* OH-terminated amorphous SiO2 (4.1 OH nm⁻²), reaction O-[C5H15N2Si]* + Hf(NMe2)4 → O-Hf(NMe2)3* + [C5H15N2Si]NMe2 (Hf(NMe2)4 = tetrakis(dimethylamido)hafnium) at a full inhibitor layer of tris(dimethylamino)(methyl)silane (bound by SiMe(NMe2)3 + H* → SiC5H15N2* + C2H7N; 1.4 per nm²), less one molecule per cell,, A = 1.45 nm², P = 10 Pa: transition-state theory on rev-vdW-DF2//r²SCAN+rVV10 (remark: not checked against measurements; one patch of a glass that a learned potential made; the slab has a lower form; with estimated vibrations) log10(net TOF / s⁻¹) at 150 °C, without competing reactions -15.7, log10(net TOF / s⁻¹) at 250 °C, without competing reactions -13.8, log10(net TOF / s⁻¹) at 350 °C, without competing reactions -12.4
* gas-phase reaction HN(CH3)2 + SiH(NH2)3 → H2 + Si(NH2)3(N(CH3)2), second reactant: a molecular model of a hydride on nitride; surface modeled: silicon nitride: PBE0-D3(BJ)//ωB97X-D3(BJ) (remark: not checked against measurements) ΔH_rxn at 298 K -57.5 kJ mol⁻¹
* CF adsorbed on Si(100)-(2×1), with one Cl on each dimer atom, coverage 0.85 per nm², reacted: its C on 2 Si, inserted into a surface bond, and in the surface 1 Si-Si bond opened: HSE06-D3//r²SCAN+rVV10 (remark: not checked against measurements; other products may be lower) reactive chemisorption energy, gas-phase reference (negative = exothermic) -3.20 eV
* gas-phase dissociative ionization e⁻ + Ir(allyl)(CO)2 → Ir(CO)2 + allyl⁺ + 2 e⁻: PBE0-D3(BJ)//ωB97X-D3(BJ) (remark: not checked against measurements) thermochemical onset at 0 K 11.64 eV
* 4H-SiC (space group P6₃mc) with 0.781% of the Si atoms replaced by B (3.8×10²⁰ cm⁻³), neutral impurity under periodic boundary conditions, hexagonal-layer site surrounded by 4 C, site-symmetry group 3m, cell held at the undoped r2SCAN lattice, without spin-orbit coupling: TASK on r²SCAN geometries (remark: not checked against measurements; another form is close in energy, and other methods may prefer it) valence band maximum relative to the Fermi level in the undoped crystal with the same hole density and a uniform neutralising background 0.087 eV
* α-BeO, As(O), BTE-RTA, T = 300 K, q = -1, n_def = 1e20 cm⁻³, carrier-phonon scattering not included: PBEsol (partly with r²SCAN force constants) + T-matrix and Boltzmann transport (remark: the same calculation in r2SCAN missed its lab check on dopants that give free carriers; the defect's scattering is probably a little low; the change in the bonds probably reaches beyond the atoms calculated) phonon frequency at 50% cumulative lattice thermal conductivity 9.2 THz, Λph at 50% cumulative κph 34 nm
* gas-phase reaction SiH3(NsBu2) → SiH2 + HNsBu2: transition-state theory on PBE0-D3(BJ) (remark: not checked against measurements; the saddle lies below the separated products) log10 of the HPL rate constant k∞ in s⁻¹ at 200 °C -15.8, log10 of the HPL rate constant k∞ in s⁻¹ at 300 °C -10.8, log10 of the HPL rate constant k∞ in s⁻¹ at 400 °C -7.2
* the gas-phase ion-pair formation e⁻ + AlMe3(C2H4) → AlMe3⁻ + C2H4⁺ + e⁻: ωB97M-V//ωB97X-D3(BJ) (remark: not checked against measurements) thermochemical onset at 0 K 10.73 eV